Simulation summary

Compound, Space group, Theory, Mean electron mass [electron masses]
ZrSi2C3, I-4m2, DFT-r2SCAN, 0.29